DFT results

- TiW3B4 [Pmm2]: GAM atomic volume 10.0 Å^3/atom